r²SCAN predicts that RbCO2N5 (Cc) has an elastic constant C46 of 3.8 GPa.
r²SCAN gives GaIrNb6 (Pm-3, No. 200) a heat of formation of -0.38 eV atom⁻¹.
r2SCAN+rVV10 predicts that (H3O)C2O2Cl2F·5H2O (P-1) has an energy separation ΔE to the next valence band of 0.00 eV.
r²SCAN gives RhSnTe (P21/c) a Pugh's ratio B/G of 1.72, a longitudinal elastic wave velocity (vl) of 4.60 km/s, a transverse wave speed cT of 2.63 km/s, a mean sound velocity vm of 2.93 km/s, a Debye temperature θD of 308 K and a minimum lattice contribution to the thermal conductivity of 0.69 W m-1 K-1.
r²SCAN gives CGa2La2Ru2 (C2/m, No. 12) a heat of formation of -0.60 eV atom⁻¹.
r2SCAN+SOC predicts that Al2Ga2O9Sb2 (Pbam, No. 55) has a valence-band spin-splitting energy of 0.00 meV, a spin-splitting coefficient αVB of 0.00 eV Å, a conduction-electron spin splitting of 0.00 meV and a conduction-band spin-splitting coefficient α of 0.00 eV Å.
r²SCAN predicts that ZnBe2Cl6 (C2/c) has an EFG tensor eigenvalue Vzz for Zn of -1.13 ×10²¹ V/m², a Zn-site field-gradient asymmetry parameter of 0.25, a size of the Zn NMR quadrupolar coupling CQ of 3.34 MHz, a highest Zn NQR frequency of 0.991 MHz, an EFG tensor eigenvalue Vzz for Be of 0.069 ×10²¹ V/m² and a Be-site field-gradient asymmetry parameter of 0.97.
r²SCAN gives SrLaCuSbO6 (Pc) a ∂Eg/∂p of -40.9 meV/GPa, a calculated band gap volume deformation potential of 4.77 eV, a calculated volume deformation potential of the minimum direct band gap of 4.13 eV, a d(log moment)/d(log volume) of 0.22 and a bulk modulus −V(∂P/∂V) of 117 GPa.